DFT results

r²SCAN+rVV10 run on HfO2 with an amorphous structure, one triplet O2 molecule, at rest in the deepest energy well of a single cell, centered 1.98 Å from the closest atom of the undisturbed matrix, with a closest O–O contact of 2.16 Å (remark: a learned potential made the glass; the search can miss sites where the gas takes an electron or reacts; the gas is partly an ion, which semilocal DFT favours; some of the gas's spin passes to the glass) finished: total Bader charge of the molecule = -0.37 e, fraction of the gas-phase spin moment remaining localized on the molecule = 0.76, bond length of the molecule = 1.261 Å, largest shift in position of a host atom = 0.28 Å, energy cost of deforming the glass = 0.57 eV
r²SCAN+rVV10 run on TiSi2O6 with an amorphous structure, one CO molecule, energetically preferred site in one glass model, centered 2.5 Å from the nearest atom of the unperturbed network, closest approach C–Ti at 2.41 Å, guest at rest (remark: a learned potential made the glass; bonds of the glass change; counted from a lower form of the glass) finished: total Bader charge of the molecule = 0.01 e, bond length of the molecule = 1.132 Å, largest shift in position of a host atom = 0.65 Å, energy cost of deforming the glass = 0.18 eV